Q: What does GGA-PBEsol give for K9Te3HF2 in No. 164?
A: The formation enthalpy is -1.38 eV atom⁻¹.

Q: What does DFT-LDA give for Co2Ir2C in No. 123 (remark: doubtful)?
A: The formation enthalpy is 0.39 eV atom⁻¹.

Q: What does DFT-LDA give for Ta4NbC5 in No. 139 (remark: doubtful: it includes the strain energy of another functional's geometry)?
A: The formation enthalpy is -0.66 eV atom⁻¹.

Task: estimate the GGA-PBE result for CrMnAlSb in No. 4.
Answer: formation enthalpy 0.10 eV atom⁻¹

Q: What does PET-MAD-S 1.6 (machine-learned potential) give for TaWC in No. 156?
A: The formation enthalpy is -0.39 eV atom⁻¹.

Task: estimate the PET-OMat-S (machine-learned potential) result for RbAu4In2 in I4/mcm.
Answer: formation enthalpy -0.26 eV atom⁻¹

Q: What does GGA-PBEsol give for SnGeSeS3 in No. 1?
A: The formation enthalpy is -0.32 eV atom⁻¹.

Q: What does GGA-PBE give for CaBi2 in Cmcm?
A: The formation enthalpy is -0.55 eV atom⁻¹.

Q: What does r2SCAN+rVV10 give for Sn2Ge3 in No. 8 (remark: doubtful: it includes the strain energy of another functional's geometry)?
A: The formation enthalpy is 0.04 eV atom⁻¹.

Task: estimate the revPBE+D3 result for AlInB6N4P4 in No. 6 (remark: doubtful: it includes the strain energy of another functional's geometry).
Answer: formation enthalpy -0.08 eV atom⁻¹

Task: estimate the DFT-LDA result for Y2LaScSi4O14 in No. 5.
Answer: formation enthalpy -3.57 eV atom⁻¹

Task: estimate the GGA-PBEsol result for Cd2HgS2Te in P3m1.
Answer: formation enthalpy -0.35 eV atom⁻¹